We ran r²SCAN+U on orthorhombic AuCoNa$_{4}$O$_{5}$ (Cmcm, orthorhombic) and found that its separation of the two highest valence bands in the VBM spin channel is 0.00 eV.